Q: What does r²SCAN give for monoclinic (P21/c) ZrO2 with Ti on 6.25% of the cation sites (clamped to the polar phase's (001) plane at -3% biaxial strain, in its own lowest orientation, one quasi-random Zr30Ti2O64 cell) (remark: not checked against measurements)?
A: The short lattice constant of the pseudocubic cell is 4.901 Å, the intermediate edge length of the pseudocubic cell is 5.129 Å and the longest pseudocubic lattice parameter is 5.423 Å.

Q: What does scalar-relativistic r²SCAN give for an isolated neutral Al–Fe atom pair (lowest electronic state found, spin-unrestricted)?
A: The expectation value of the S² operator with the atoms 0.15 Å apart is 0.76, the expectation value of the S² operator with the atoms 0.2 Å apart is 0.76, the expectation value of the S² operator with the atoms 0.25 Å apart is 0.76, the expectation value of the S² operator with the atoms 0.3 Å apart is 0.75, the expectation value of the S² operator with the atoms 0.35 Å apart is 0.75 and the expectation value of the S² operator with the atoms 0.4 Å apart is 0.76.

Q: What does rev-vdW-DF2 give for P on S's site beside a vacancy of S across the layer in free-standing monolayer 2H-WS2 (remark: a lower bound, as the guest's own compounds aren't counted; not checked against measurements)?
A: The zero-charge formation energy under tungsten-rich conditions, with phosphorus from black phosphorus is 2.47 eV and the zero-charge formation energy under sulfur-rich conditions, with phosphorus from black phosphorus is 4.96 eV.

Q: What does ωB97M-V//ωB97X-D3(BJ) give for e + Ru(CO)3(NH3) → NH3 + Ru(CO)3+ + 2e (dissociative ionization, gas phase) (remark: not checked against measurements; far from the other functionals)?
A: The thermodynamic threshold energy at 0 K is 8.54 eV.

Task: estimate the r²SCAN result for an O atom (bonded to 2 In and 1 Zn at 1.94 to 2.10 Å) in a-In–Ga–Zn–O with cation ratio In:Ga:Zn = 3:2:1 (defect-free, quenched sample 2) (remark: such values missed their lab check; a learned potential made the glass).
Answer: C_Q (e²qQ/h) of ¹⁷O 5.32 MHz and quadrupolar asymmetry parameter η_Q 0.57

Q: What does HSE06 give for He_{i} diffusion in c-Si (path: the lowest for long-range travel, charge 0) (remark: the same calculation in r2SCAN missed its lab check)?
A: The lowest principal value of the elastic dipole difference, saddle point minus orientation-averaged ground state (positive = expansive) is -2.8 eV, the intermediate principal value of the saddle-point elastic dipole tensor relative to the orientation-averaged ground state (positive = expansive) is 3.2 eV and the largest principal value of the saddle-point elastic dipole tensor relative to the orientationally averaged ground-state dipole tensor (positive for lattice expansion) is 3.2 eV.

Task: estimate the r²SCAN+rVV10 result for the reaction Ru(EtCp)(dmpd) → Ru(EtCp)* + dmpd* (Ru(EtCp)(dmpd) = (2,4-dimethylpentadienyl)(ethylcyclopentadienyl)ruthenium) at a full inhibitor layer of bis(dimethylamino)dimethylsilane (bound by SiMe2(NMe2)2 → SiC4H12N* + C2H6N*; 1.1 per nm²), less one molecule per cell, on bare TiN(100) slab (1.78 nm² cell) (remark: not checked against measurements; from a constrained structure, not a true saddle; its electronic state is in doubt).
Answer: activation barrier from the adsorbed state 2.46 eV

Task: estimate the transition-state theory on r²SCAN+rVV10 result for the reaction [S]* + Ta(NtBu)(NMe2)3 → NMe2* + [S]Ta(NtBu)(NMe2)2* (Ta(NtBu)(NMe2)3 = (tert-butylimido)tris(dimethylamido)tantalum) at a full inhibitor layer of butanethiol (bound by BuSH → C4H9* + S* + ½ H2; 2.7 per nm²) on clean (110) surface of tungsten (1.48 nm² cell, gas at 10 Pa) (remark: not checked against measurements; from a constrained structure, not a true saddle; with estimated vibrations).
Answer: log10(ν / s⁻¹) of the reaction out of the adsorbed state at 250 °C 9.1 and common logarithm of the forward reaction rate coefficient (per second, from the adsorbed state) at 250 °C -11.1

Task: estimate the GGA-PBEsol result for layered hexagonal (held flat) AlN with Cr on 41.7% of the cation sites (stress-free, one quasi-random Al28Cr20N48 cell) (remark: not checked against measurements; an electronic state is unsure).
Answer: a 3.345 Å and lattice parameter c 4.094 Å

Q: What does HSE06 on r²SCAN+rVV10 geometries give for Hf0.5Zr0.5O2 in the polar orthorhombic Pca2_1 structure with La replacing 3.12% and Al replacing 3.12% of the cations, charge-balanced by vacancies on 1.56% of the O sites (stress-free, one quasi-random Hf15Zr15LaAlO63 cell, lowest unconstrained path found for polarization reversal in 32 formula units)?
A: The calculated bandgap energy (at the transition state) is 5.29 eV.

Task: estimate the transition-state theory on r²SCAN+rVV10 result for the reaction O-[C5H13O2Si]* + HfCp2Me2 → O-Hf(C5H5)2Me* + [C5H13O2Si]Me (HfCp2Me2 = bis(cyclopentadienyl)dimethylhafnium) at a full inhibitor layer of trimethoxy(propyl)silane (bound by Si(nPr)(OMe)3 + H* → SiC5H13O2* + CH4O; 2.8 per nm²) on amorphous SiO2 with 4.1×10¹⁴ OH/cm² (1.45 nm² cell, gas at 10 Pa) (remark: not checked against measurements; from a constrained structure, not a true saddle; one patch of a glass that a learned potential made; the final products' energy is unknown; the slab has a lower form; with estimated vibrations).
Answer: log10 of the net rate per site in s⁻¹ at 150 °C, ignoring competing reactions -33.7, log10 of the net rate per site in s⁻¹ at 250 °C, ignoring competing reactions -27.6 and log10 of the net rate per site in s⁻¹ at 350 °C, ignoring competing reactions -23.5

Q: What does harmonic transition-state theory on rev-vdW-DF2 give for the reaction RhCl* + H* → Rh* + HCl* on Si-terminated MnP-type RhSi(011) (axes b < a < c) (remark: this method missed its lab check on barriers)?
A: The log10 of the forward reaction rate per site in s⁻¹ at unit coverages and 200 °C is -1.0, the log10 of the forward reaction rate per site in s⁻¹ at unit coverages and 300 °C is 1.7, the log10 of the forward reaction rate per site in s⁻¹ at unit coverages and 400 °C is 3.5 and the log10(k_rev/s⁻¹) at 300 °C, per site at unit coverages is 12.2.

Task: estimate the r²SCAN-D4/SMD//B3LYP-D4 with 12 explicit outer waters result for the reaction [Au(H2O)2]⁺ + NH2OH ⇌ [Au(NH2OH)(H2O)]⁺ + H2O in aqueous solution (ligand, in any protonation state: hydroxylamine) (remark: the same calculation in ωB97M-V/SMD missed its lab check; the method's mean absolute error on like measurements is 1.9 log units).
Answer: log10 of the association constant at 25 °C 9.6

Q: What does r²SCAN+rVV10//rev-vdW-DF2 give for the reaction Co(Me-amd)2* + H* → Co(Me-amd)* + HMe-amd* on Co/Si-terminated CoSi(100) (HMe-amd: N,N'-dimethylacetamidine, Me-amd: N,N'-dimethylacetamidinate) (remark: this method puts whole depositions too far uphill; the energy of spin polarization is rev-vdW-DF2's; the slab's lower magnetic state isn't used)?
A: The ΔE_r (each adsorbed species calculated separately) is 0.29 eV.

Task: estimate the HSE06 result for polar orthorhombic Hf0.5Zr0.5O2 (space group Pca2_1) with 6.25% of the cations replaced by Al and 3.12% by W (stress-free, one quasi-random Zr15Hf14Al2WO64 cell) (remark: not checked against measurements).
Answer: tr(ε_∞)/3 4.50

Task: estimate the LAK on r²SCAN geometries result for an O atom (bonded to 1 Ga and 2 Zn; 3.13 Å from the defect) at interstitial H (charge -1; as H on metal; nearest metals Zn at 1.7 Å, Zn at 1.8 Å, Zn at 2.4 Å, Zn at 2.6 Å and Zn at 2.6 Å) in a-In–Ga–Zn–O with cation ratio In:Ga:Zn = 1:1:4 (remark: such values missed their lab check; a learned potential made the glass; usually not the lowest form at this charge).
Answer: C_Q (e²qQ/h) of ¹⁷O 4.48 MHz

Q: What does PBEsol (partly with r²SCAN force constants) + T-matrix and Boltzmann transport give for Ga-site Zr (Zr_{Ga}) in beta-Ga2O3 in C2/m (octahedral Ga site, charge +1, no free-carrier scattering, averaged over directions) (remark: the same calculation in r2SCAN missed its lab check on dopants that give free carriers; the defect's scattering is probably a little low)?
A: The κ_lat(300 K) at a defect concentration of 1×10¹⁷ cm⁻³ is 17.0 W m⁻¹ K⁻¹, the lattice thermal conductivity at 300 K for a defect concentration of 1 × 10¹⁸ cm⁻³ is 16.9 W m⁻¹ K⁻¹, the lattice thermal conductivity κ_l (300 K, 1e19 defects/cm³) is 16.6 W m⁻¹ K⁻¹, the κ_ph (T = 300 K, N_def = 1 × 10²⁰ cm⁻³) is 14.5 W m⁻¹ K⁻¹ and the lattice part of the thermal conductivity at 300 K with 1 × 10²¹ defects per cm³ is 9.21 W m⁻¹ K⁻¹.

Q: What does RPBE give for H at the coincidence interface of Ir(111) with Ti-terminated TiN(111) (one solute atom per 1.02 nm², matched at 16:13 surface cells, rotated by 13.9°, TiN strained by 0.8% and 0.8%) (remark: the same calculation in r2SCAN missed its lab check; an idealized interface, with no sites tried inside the TiN; the conductor would break within itself first)?
A: The solute-induced change in the work of separation per solute atom in the Rice-Wang model, solute on the TiN side after fracture (negative = embrittling) is -1.54 eV.

Q: What does PBEsol on r²SCAN geometries give for Al diffusing by the vacancy mechanism in Ti in P6_3/mmc (on Ti's site, paired with a vacancy of Ti) (remark: not checked against measurements)?
A: The barrier to migration parallel to the (001) plane is 0.86 eV, the upper bound on the barrier to 3D long-range migration, E_m is 1.00 eV, the E_saddle,max (solute hops) − E_min (solute–vacancy pair) is 0.86 eV and the E_b(solute–vacancy), with E_b > 0 for attraction is 0.03 eV.

Q: What does ωB97M-V//PBE0-D3(BJ) give for the gas-phase reaction Ti(N(CH3)2)2Cl2 → Ti(CH3NCH2)(N(CH3)2)Cl2 + H (remark: not checked against measurements; unsure, as CCSD(T) disagrees)?
A: The ΔH_r(T = 298 K) is 314.4 kJ/mol.

Q: What does one-shot HSE06 on r²SCAN+rVV10 orbitals and geometries give for an unsupported (110) slab of rutile TiO2 (space group P42/mnm) containing 6 cation layers (bare) (remark: not checked against measurements; one-shot gaps come out too wide in this compound; the k-mesh can miss a band edge)?
A: The depth of the bulk conduction band minimum below the mean vacuum level of the two faces is 4.34 eV.

Task: estimate the rev-vdW-DF2//r²SCAN+rVV10 result for the reaction triazole → C2H2N3* + H* (by C-H scission; triazole = 1,2,4-triazole) on clean (110) surface of molybdenum (1.12 nm² cell) (remark: r2SCAN+rVV10 missed its lab check on barriers).
Answer: activation barrier from the adsorbed state 0.85 eV and apparent activation energy relative to the separated reactants -1.27 eV

Q: What does r²SCAN+rVV10 give for polar orthorhombic (Pca21) ZrO2 with Er on 6.25% of the cation sites and compensating vacancies on 1.56% of the O sites ((111) film at +2% biaxial strain, one quasi-random Zr30Er2O63 cell, single domain, axis 1 the long one and 3 along the polarization as counted from fluorite) (remark: not checked against measurements)?
A: The e33 is -1.39 C m⁻², the e31 is -2.08 C m⁻², the e32 is -2.06 C m⁻², the e15 is -0.28 C m⁻² and the e24 is 0.78 C m⁻².

Q: What does rev-vdW-DF2 give for HN(CH3)2(ads) on Al3Ti(110) with Al termination?
A: The nearest surface Al distance from adsorbate N is 2.11 Å and the intra-adsorbate C–N bond length is 1.48 Å.

Task: estimate the r²SCAN + Boltzmann transport with electron-phonon scattering result for L12 Al3Sc in Pm-3m (remark: this method missed its lab check on Hall coefficients for a constant mean free path).
Answer: ordinary R_H (295 K, B → 0) -2.01 ×10⁻¹⁰ m³/C and lattice-scattering-limited Hall mobility at 295 K 33 cm²/(V s)

Task: estimate the r²SCAN with HSE06 band edges result for interstitial N in CaF2 in Fm-3m (remark: a lower state may be missing; such peaks were too low in GaN).
Answer: PL band maximum ħω_max for radiative capture of a VBM hole in charge state -1 3.26 eV

Q: What does r²SCAN + Landauer transport give for the sigma 9 asymmetric [1-10] tilt boundary between the (5 5 11) and (1 1 13) faces of two fcc Cu grains (remark: this method missed its lab check; may depend on the cell's size)?
A: The specific resistance (resistance × area) is 0.124 fΩ m², the mean electron reflectivity seen from the (5 5 11) grain is 12.9 %, the mean electron reflectivity seen from the (1 1 13) grain is 11.6 % and the Landauer G/A is 0.9850 ×10¹⁵ S/m².

Task: estimate the ωB97M-V//ωB97X-D3(BJ) result for the gas-phase dissociation BMe(OtBu)⁻ → BMe + OtBu⁻ (remark: not checked against measurements).
Answer: E_diss at 0 K 2.99 eV

Task: estimate the r²SCAN with semicore states result for a Ga atom (bonded to 5 O at 1.84 to 2.15 Å) (the lower in coupling of 2 such) in amorphous InGaZnO4 quenched at 270 K/ps (defect-free, quenched sample 3) (remark: such values missed their lab check; a learned potential made the glass).
Answer: quadrupole interaction constant C_Q of the ⁷¹Ga nucleus -17.7 MHz

Task: estimate the optB88-vdW//rev-vdW-DF2 result for the dissociation step *Ir(CH2CHCH2)(CH2CHCH) → *Ir(CH2CHCH2) + *CH2CHCH on the (110) facet of IrAl terminated by both Al and Ir (remark: this method puts whole depositions too far uphill).
Answer: ΔE_r (each adsorbed species calculated separately) 0.81 eV

Task: estimate the r²SCAN+rVV10 result for polar orthorhombic HfO2 (space group Pca2_1) with 6.25% of the cations replaced by Sc and 6.25% by Ta (stress-free, one quasi-random Hf28Sc2Ta2O64 cell, lowest unconstrained path found for polarization reversal in 32 formula units) (remark: not checked against measurements).
Answer: ferroelectric switching barrier 56.5 meV per formula unit

Q: What does r²SCAN+rVV10 with HSE06 band edges + a polaron self-interaction correction give for Se-site N (N_{Se}) in wurtzite CdSe (remark: spin-orbit coupling matters here, and is left out; may be too deep; this method missed its lab check)?
A: The (0/-) level relative to the valence band maximum is 0.18 eV and the (0/-) level's depth below the conduction band minimum is 1.40 eV.